r²SCAN+rVV10 gives yttrium cyanamide (space group R-3c) a mean atomic volume of 16 Å^3/atom.
DFT (r2SCAN) predicts that K2BrCl (space group R-3m) has a mean atomic volume of 34 Å^3/atom.
DFT (r2SCAN) predicts that TaZr3C2N2 (space group R-3m) has a mean atomic volume of 12 Å^3/atom.
r²SCANh predicts that TiCu8Ge7O8N8 (space group Cm) has a mean atomic volume of 13 Å^3/atom.
DFT (r2SCAN) predicts that GdCoSi (space group P4/nmm) has a mean atomic volume of 18 Å^3/atom.
r²SCAN+rVV10 gives Sc7As2Te2 (space group Imm2) a mean atomic volume of 22 Å^3/atom.
r²SCAN+rVV10 gives Hf2Ge (space group I4/mcm) a mean atomic volume of 19 Å^3/atom.
DFT (r2SCAN) predicts that Ni2Ga (space group P63/mmc) has a mean atomic volume of 11 Å^3/atom.
r²SCAN+rVV10 predicts that InSbTe (space group Pnma) has a mean atomic volume of 33 Å^3/atom.
DFT (r2SCAN) predicts that Al2Co3Si (space group P-3m1) has a mean atomic volume of 11 Å^3/atom.
PBE0 predicts that BaCa7Mg4O12 (space group P3m1) has a mean atomic volume of 13 Å^3/atom.
hybrid DFT (HSE06) predicts that CuCdAlTe3 (space group C2221) has a mean atomic volume of 30 Å^3/atom.